| Formula | Symmetry | Theory | Average electron effective mass [m_0] |
|---|---|---|---|
| Au1 Ba8 Bi5 | I-4 | r2SCAN+rVV10 | 1.40 |